Computed values

L21 Rh₂MnAl(111) surface (half a layer of Mn termination above Rh) was studied in r2SCAN, where its magnetic moment within the atomic spheres of the uppermost Mn atoms equals 4.15 μ_B. Y₂FeCoSi₂(001) surface [P4̄m2] (Y termination above Si) was studied in r2SCAN, where its magnetic moment within the atomic spheres of the uppermost Fe atoms equals 1.18 μ_B and its magnetic moment within the atomic spheres of the uppermost Co atoms equals 0.95 μ_B. The (100) surface of GdNi4P2 [P42/mnm] (ending in half a plane of Gd over Ni) was studied in r2SCAN, where its magnetic moment within the atomic spheres of the uppermost Gd atoms equals 7.04 μ_B. Within r2SCAN, ScFe₂Si₂(110) surface [Pbcm] (Si termination above Fe) is found to have a magnetic moment within the atomic spheres of the uppermost Fe atoms of 2.12 μ_B.